Simulation summary

(0001)-oriented Nb₂Cr₂C₃ surface [No. 166] by r2SCAN+rVV10 -> specific surface energy 1.8 J m-2